First-principles data

crystal	symmetry	case	functional	remark	surface energy σ [J/m²]
CoNiGeSi	Pmn2_1	(010) face, thickness t = 10.5 Å	SevenNet-0 (machine-learned potential)	-	1.61
K2MgMnF6	C2/m	(110) face, thickness t = 12.4 Å	DFT-r2SCAN	doubtful: it includes the strain energy of another functional's geometry	0.46
Pt2GeSi	P2_1/m	(010) face, thickness t = 3.7 Å	PET-OMat-S (machine-learned potential)	-	0.81
Cd2ZnSe3	I-4m2	(100) face, thickness t = 8.5 Å	PET-OMAD-S (machine-learned potential)	-	0.34